{"formula": "K2PdNiH6", "sg": "P-3m1", "xc": "HSE06", "density of states within about 0.4 eV of the Fermi level [states/eV per atom]": 0.050}
{"formula": "ordered W0.5Mo0.5(111)", "sg": "No. 227", "case": "thickness t = 10.9 Å", "xc": "HSE06", "density of states within about 0.2 eV of the Fermi level [states/eV per atom]": 0.335}
{"formula": "Al2BaS2Se2", "sg": "No. 66", "xc": "HSE06", "theoretical widest gap near the Fermi level [eV]": 4.315, "theoretical gap between filled and empty levels [eV]": 4.315}
{"formula": "ScSiZr(100)", "sg": "No. 129", "case": "thickness t = 4.0 Å", "xc": "HSE06", "density of states within about 0.2 eV of the Fermi level [states/eV per atom]": 1.266}
{"formula": "BiCa2O6Sc(010)", "sg": "No. 14", "case": "thickness t = 8.6 Å", "xc": "PBEsol", "electron affinity [eV]": 4.96}
{"formula": "Ga8InZn6", "sg": "No. 148", "xc": "PET-MAD-S 1.6 (machine-learned potential)", "lowest optical phonon at the zone centre (negative if imaginary) [cm⁻¹]": 32.10}
{"formula": "BaCaP2Zn(100)", "sg": "No. 36", "case": "thickness t = 6.3 Å", "xc": "PBEsol", "ionization energy [eV]": 3.49}
{"formula": "C8NbSi4Zr3", "sg": "No. 6", "case": "B_C center (site 1 of 8), 1/16 substitution", "xc": "AM05", "remark": "doubtful: it includes the strain energy of another functional's geometry", "substitution energy [eV]": 0.91}
{"formula": "Ag7Au4Sb", "sg": "No. 12", "case": "neutral N_i center, 36-atom supercell, referenced to the pure elements", "xc": "HSE06", "remark": "doubtful: it includes the strain energy of another functional's geometry", "formation energy [eV]": 3.52}
{"formula": "RhV(001)", "sg": "No. 10", "case": "thickness t = 6.5 Å", "xc": "PBEsol", "density of states within about 0.2 eV of the Fermi level [states/eV per atom]": 1.264}
{"formula": "VNi5", "sg": "Cmmm", "case": "(100) surface, 7.0 Å film", "xc": "HSE06", "density of states within about 0.2 eV of the Fermi level [states/eV per atom]": 0.536}
{"formula": "Ca2IrNi4Sb3", "sg": "C222", "case": "Fe substituting for Ni (site 3 of 3), 1 in 12", "xc": "HISS", "density of states within about 0.4 eV of the Fermi level [states/eV per atom]": 0.356, "spin polarisation near the Fermi level [%]": -4.52, "net spin moment of the cell [μB]": 9.421, "largest spin moment on one atom [μB]": 3.229}
{"formula": "Tl2ZnF4", "sg": "I4/mmm", "case": "(100) surface, 6.2 Å film", "xc": "r2SCAN+SOC", "ionization energy [eV]": 6.19}
{"formula": "Al3LaPd2", "sg": "No. 191", "xc": "r2SCAN", "density of states within about 0.4 eV of the Fermi level [states/eV per atom]": 0.456}
{"formula": "FeHf3Sn2Zr3", "sg": "No. 189", "xc": "PBEsol", "volume [Å³ per atom]": 20.4}
{"formula": "PtSc6Se2", "sg": "No. 189", "case": "neutral Pt_Sc center (4-fold site), 27-atom supercell, referenced to the pure elements", "xc": "r2SCAN+SOC", "remark": "doubtful: it includes the strain energy of another functional's geometry", "formation energy [eV]": -0.90}
{"formula": "Ba2NbO4(001)", "sg": "No. 139", "case": "thickness t = 6.6 Å", "xc": "optPBE-vdW", "theoretical band gap [eV]": 0.00}
{"formula": "Co5Pd(110)", "sg": "No. 123", "case": "thickness t = 5.4 Å", "xc": "AM05", "density of states within about 0.2 eV of the Fermi level [states/eV per atom]": 1.475, "largest spin moment on one atom [μB]": 1.929}
{"formula": "In2S5", "sg": "No. 12", "xc": "r2SCAN+D3(BJ)", "formation energy [eV per atom]": -0.39}
{"formula": "WMoAl2", "sg": "P4mm", "case": "(110) surface, 9.1 Å film", "xc": "HSE06", "theoretical band gap [eV]": 0.00}
{"formula": "AsCsH2O4", "sg": "No. 43", "case": "Cl_O center (site 1 of 2), 1/16 substitution", "xc": "MS2", "net spin moment of the cell [μB]": 1, "largest spin moment on one atom [μB]": 0.242}
{"formula": "Zr3Co2In3", "sg": "P31m", "case": "neutral Zr-on-Co antisite, 24-atom cell, from the pure elements", "xc": "GAM", "remark": "doubtful: it includes the strain energy of another functional's geometry", "formation energy [eV]": 2.60}
{"formula": "Co2Ga3La3(010)", "sg": "No. 12", "case": "thickness t = 4.4 Å", "xc": "r2SCAN", "work function [eV]": 2.59}
{"formula": "Cr4MgMnSe8", "sg": "No. 119", "xc": "GW (G0W0@r2SCAN)", "theoretical widest gap near the Fermi level [eV]": 1.747, "theoretical gap between filled and empty levels [eV]": 1.747}
{"formula": "VPt12Zn3", "sg": "P4/mmm", "xc": "PET-OMat-S (machine-learned potential)", "bulk modulus [GPa]": 207}
{"formula": "AlCCr2(11-20)", "sg": "No. 166", "case": "thickness t = 4.2 Å", "xc": "PBEsol+DMFT", "largest lasting moment of a d shell in the paramagnet [μB]": 3.159, "largest instantaneous moment of a d shell [μB]": 3.465}
{"formula": "PdAg5", "sg": "Cmmm", "case": "(010) surface, 12.0 Å film", "xc": "r2SCAN+SOC", "work function [eV]": 4.30}
{"formula": "PtS4Se4Sn3", "sg": "No. 156", "case": "neutral V_Pt center, supercell size: 48 atoms", "xc": "rVV10", "mean outward shift of the defect site's first shell of neighbours [Å]": 0.137, "largest shift of a host atom [Å]": 0.454}
{"formula": "La2Zn3GaGe4", "sg": "P-4m2", "case": "neutral Ga-on-Ge antisite (site 2 of 3), 30-atom cell", "xc": "HSE06", "density of states within about 0.4 eV of the Fermi level [states/eV per atom]": 0.262}
{"formula": "Ti7Ni3", "sg": "P63mc", "xc": "PBEsol", "density of states within about 0.4 eV of the Fermi level [states/eV per atom]": 1.307, "shear modulus (Hill average) [GPa]": 20.77, "Young's modulus (Hill average) [GPa]": 59.37, "elastic constant C11 [GPa]": 167.9, "elastic constant C12 [GPa]": 133.7, "elastic constant C13 [GPa]": 126.0}
{"formula": "HgSSn(010)", "sg": "No. 11", "case": "thickness t = 6.0 Å", "xc": "HSEsol", "remark": "doubtful", "electron affinity [eV]": 3.94}
{"formula": "AlBa2", "sg": "No. 139", "case": "Pb_Al center, 1/9 substitution", "xc": "HSE06", "density of states within about 0.4 eV of the Fermi level [states/eV per atom]": 0.715}